Computed values

At the DFT-r2SCAN level, a random alloy of LuInSi2O7 (C2/m) shows an average lutetium–oxygen nearest-neighbour (NN) separation of 2.22 Å and an average indium–oxygen nearest-neighbour (NN) separation of 2.18 Å.
According to DFT-r2SCAN, a randomly mixed alloy of MnxZn1−xPd (x = 0.75) (#123) has an average Mn–Mn nearest-neighbor distance of 2.85 Å, an average manganese–zinc nearest-neighbour (NN) separation of 2.87 Å, an average manganese–palladium nearest-neighbour (NN) separation of 2.70 Å, an average Zn–Zn nearest-neighbor distance of 2.89 Å and an average zinc–palladium nearest-neighbour (NN) separation of 2.68 Å.
At the r²SCAN+U level, a randomly mixed alloy of Mg(VxCr1−x)2O4 (x = 0.25) (#227) shows an average vanadium–oxygen nearest-neighbour (NN) separation of 2.03 Å and an average chromium–oxygen nearest-neighbour (NN) separation of 2.00 Å.
At the DFT-r2SCAN level, a randomly mixed alloy of Zr2Se0.25S0.75 (#58) shows an average zirconium–selenium nearest-neighbour (NN) separation of 2.76 Å and an average zirconium–sulfur nearest-neighbour (NN) separation of 2.71 Å.
At the DFT-r2SCAN level, a random alloy of Cu0.875Ag0.125AlSe2 (I-42d) shows an average copper–selenium nearest-neighbour (NN) separation of 2.43 Å and an average silver–selenium nearest-neighbour (NN) separation of 2.60 Å.
At the r²SCAN+U level, a randomly mixed alloy of Sr2V0.375Ti0.625O4 (#139) shows an average vanadium–oxygen nearest-neighbour (NN) separation of 1.93 Å and an average titanium–oxygen nearest-neighbour (NN) separation of 1.96 Å.
At the DFT-r2SCAN level, a randomly mixed alloy of LuxBi1−xVO4 (x = 0.75) (#88) shows an average lutetium–oxygen nearest-neighbour (NN) separation of 2.33 Å and an average bismuth–oxygen nearest-neighbour (NN) separation of 2.42 Å.
At the DFT-r2SCAN level, a randomly mixed alloy of Ti5Ge1.5Si1.5 (#193) shows an average titanium–germanium nearest-neighbour (NN) separation of 2.68 Å, an average titanium–silicon nearest-neighbour (NN) separation of 2.65 Å, an average Ge–Ge nearest-neighbor distance of 3.08 Å, an average germanium–silicon nearest-neighbour (NN) separation of 3.06 Å and an average Si–Si nearest-neighbor distance of 3.03 Å.
At the DFT-r2SCAN level, a randomly mixed alloy of BeS1−xSex (x = 0.369) (#216) shows an average beryllium–sulfur nearest-neighbour (NN) separation of 2.12 Å and an average beryllium–selenium nearest-neighbour (NN) separation of 2.21 Å.
At the r²SCAN+rVV10 level, a randomly mixed alloy of GexZn1−xSe (x = 0.875) (#62) shows an average germanium–selenium nearest-neighbour (NN) separation of 2.56 Å and an average zinc–selenium nearest-neighbour (NN) separation of 2.38 Å.
At the DFT-r2SCAN level, a random alloy of Ta0.25Hf0.75B2 (P6/mmm) shows an average tantalum–boron nearest-neighbour (NN) separation of 2.48 Å and an average hafnium–boron nearest-neighbour (NN) separation of 2.49 Å.
At the DFT-r2SCAN level, a random alloy of Gd0.75Bi0.25VO4 (I41/amd) shows an average gadolinium–oxygen nearest-neighbour (NN) separation of 2.41 Å and an average bismuth–oxygen nearest-neighbour (NN) separation of 2.44 Å.
At the r²SCAN+U level, a randomly mixed alloy of (VxRh1−x)2O3 (x = 0.25) (#167) shows an average vanadium–oxygen nearest-neighbour (NN) separation of 2.03 Å and an average rhodium–oxygen nearest-neighbour (NN) separation of 2.05 Å.
According to r²SCAN+U, a randomly mixed alloy of FexIn1−xPO4 (x = 0.5) (#63) has an average iron–oxygen nearest-neighbour (NN) separation of 2.05 Å and an average indium–oxygen nearest-neighbour (NN) separation of 2.16 Å.
According to DFT-r2SCAN, a randomly mixed alloy of ScxHf1−xN (x = 0.5) (#225) (remark: Its Hf was calculated without spin, though such an ion may have a moment. In our three tests the state with spin was the lower, so these values may be a wrong state's) has an average scandium–nitrogen nearest-neighbour (NN) separation of 2.26 Å and an average hafnium–nitrogen nearest-neighbour (NN) separation of 2.25 Å.
According to DFT-r2SCAN, a randomly mixed alloy of ZnGexSi1−xAs2 (x = 0.5) (#122) has an average germanium–arsenic nearest-neighbour (NN) separation of 2.44 Å and an average silicon–arsenic nearest-neighbour (NN) separation of 2.37 Å.
According to DFT-r2SCAN, a random alloy of Al1.875Dy0.125O3 (R-3c) has an average aluminum–oxygen nearest-neighbour (NN) separation of 1.93 Å and an average dysprosium–oxygen nearest-neighbour (NN) separation of 2.21 Å.
According to DFT-r2SCAN, a randomly mixed alloy of Ti5Si2.25Ga0.75 (#193) has an average titanium–silicon nearest-neighbour (NN) separation of 2.65 Å, an average titanium–gallium nearest-neighbour (NN) separation of 2.69 Å, an average Si–Si nearest-neighbor distance of 3.06 Å, an average silicon–gallium nearest-neighbour (NN) separation of 3.03 Å and an average Ga–Ga nearest-neighbor distance of 3.05 Å.
According to DFT-r2SCAN, a random alloy of Mn5Si0.75Ge2.25 (P63/mcm) has an average manganese–silicon nearest-neighbour (NN) separation of 2.52 Å, an average manganese–germanium nearest-neighbour (NN) separation of 2.57 Å, an average Si–Si nearest-neighbor distance of 2.81 Å, an average silicon–germanium nearest-neighbour (NN) separation of 2.88 Å and an average Ge–Ge nearest-neighbor distance of 2.90 Å.
At the DFT-r2SCAN level, a randomly mixed alloy of AlP1−xAsx (x = 0.892) (#216) shows an average aluminum–phosphorus nearest-neighbour (NN) separation of 2.39 Å and an average aluminum–arsenic nearest-neighbour (NN) separation of 2.46 Å.
According to r²SCAN+rVV10, a randomly mixed alloy of GexMg1−xSe (x = 0.625) (#62) (remark: The semilocal gap was 0.12 eV narrower at other k-points than at the end members' valleys, so the gap is too wide by about that) has an average germanium–selenium nearest-neighbour (NN) separation of 2.82 Å and an average magnesium–selenium nearest-neighbour (NN) separation of 2.76 Å.
According to r²SCAN+U, a randomly mixed alloy of YVxAl1−xO3 (x = 0.125) (#62) has an average vanadium–oxygen nearest-neighbour (NN) separation of 1.99 Å and an average aluminum–oxygen nearest-neighbour (NN) separation of 1.91 Å.
At the r²SCAN+rVV10 level, a randomly mixed alloy of ZnSn(As1−xPx)2 (x = 0.625) (#122) shows an average zinc–arsenic nearest-neighbour (NN) separation of 2.45 Å, an average zinc–phosphorus nearest-neighbour (NN) separation of 2.37 Å, an average tin–arsenic nearest-neighbour (NN) separation of 2.60 Å and an average tin–phosphorus nearest-neighbour (NN) separation of 2.53 Å.
At the DFT-r2SCAN level, a randomly mixed alloy of ZnxCd1−xTiO3 (x = 0.75) (#148) shows an average zinc–oxygen nearest-neighbour (NN) separation of 2.14 Å and an average cadmium–oxygen nearest-neighbour (NN) separation of 2.27 Å.